Simulation summary

According to MACE-MPA-0 (machine-learned potential), calcium zinc manganese selenide (CaZnMn4Se8) (F-43m, cubic) (remark: not the ground state; doubtful: the cell and its end members may not have kept one structure) has a ΔE_mix vs. Fd-3m ZnMn2Se4 and Fd-3m CaMn2Se4 of 23.92 meV atom⁻¹.